First-principles data

Compound & Symmetry & Case & Theory & Remark & Q$_{int}$ (equilibrium, Ni-rich, from the most stable site) [eV] & Q$_{int}$ (equilibrium, Si-rich, from the most stable site) [eV] \\
\hline
NiSi2 & Fm-3m & dissolved Fe, rich limits set by the pure elements or spontaneous vacancies, ignoring other compounds & r2SCAN & not checked against measurements & 5.23 & 5.57 \\